DFT results

crystal  space group  system  functional  remark  result
NiAuCd₂  #160  -  DFT (PBEsol)  -  DOS within ~0.2 eV of EF 0.577 states/eV per atom; mean magnitude of the group velocity on the Fermi surface 5.230 10⁵ m/s; modulus of rigidity (Hill average) 20.40 GPa; isotropic Young's modulus in the Voigt–Reuss–Hill (VRH) scheme 57.50 GPa; elastic stiffness constant C11 137.9 GPa; elastic stiffness constant C12 98.56 GPa
TbFe₂B₂  #139  -  r2SCAN meta-GGA  doubtful: it relaxed to a cell whose proportions differ from the given one's by over 8%  magnetic moment per atom 1.88 μB per atom
AgLaO₂  #194  -  DFT (PBEsol)  without LO-TO splitting  highest optical phonon frequency at Γ 440 1/cm
Sc₃ZnC  #176  -  HSE06 hybrid DFT  -  DOS within ~0.2 eV of EF 0.552 states/eV per atom
In₆PSb₅  #21  under 2 GPa pressure  PET-OMat-S (machine-learned potential)  -  wavenumber of the lowest-lying optical phonon at the Brillouin zone centre (negative if imaginary) 31.91 1/cm
KBe₄As₃  #123  -  GAM  -  wavenumber of the lowest-lying optical phonon at the Brillouin zone centre (negative if imaginary) -52.87 1/cm
KAlO2  P41212  -  DFT (PBEsol)  -  calculated Eg 3.84 eV
CaAcGaO₄  #107  -  DFT (PBEsol)  -  elastic stiffness constant C33 184.6 GPa; elastic stiffness constant C44 75.26 GPa; Hill-averaged Poisson ratio 0.309; polycrystalline P-wave velocity 5.704 km s⁻¹; transverse sound velocity vt of the polycrystalline aggregate 2.998 km s⁻¹; Debye characteristic temperature from elastic data 422.1 K
MgHfNiZn  #216  -  revTPSS  -  E_f -0.23 eV per atom
CaMgSi₂Ge  #6  -  PET-OMAD-S (machine-learned potential)  -  modulus of rigidity (Hill average) 15.86 GPa; isotropic Young's modulus in the Voigt–Reuss–Hill (VRH) scheme 42.88 GPa; highest Gamma-point phonon wavenumber of the calculated cell 400.4 1/cm; energy relative to the composition-weighted average of CaMgSi₃ and CaMgGe₃ in their Pmn21 forms 10.41 meV/atom; Hill-averaged Poisson ratio 0.351; polycrystalline P-wave velocity 4.967 km s⁻¹
Ca₄SSe₂Te  #115  -  PET-OMAD-S (machine-learned potential)  without LO-TO splitting  highest optical phonon frequency at Γ 298 1/cm
Ba₂AuInO₄  #123  -  MACE-MPA-0 (machine-learned potential)  -  E_f -1.97 eV per atom
Li2RbPSeS3  Cm  -  TASK  -  conduction-band effective mass 0.73 m_e
K2RbPS4  I-42m  -  r2SCAN meta-GGA  -  mh* (harmonic average over directions) 1.975 m_e
MgTiAuCu  #216  -  r2SCAN meta-GGA  -  electrical resistivity at 300 K 34.7 μΩ·cm
KScTe₂  #166  -  DD-r2SCANH  -  calculated Eg 1.92 eV